First-principles data

formula	space group	theory	remark	formation energy referenced to the I4/mmm phases of La₂CdO₂ and La₂NiO₂ [meV/atom]
La₄CdNiO₄	#65	DFT-r2SCAN	doubtful: the cell and its end members may not have kept one structure	16.20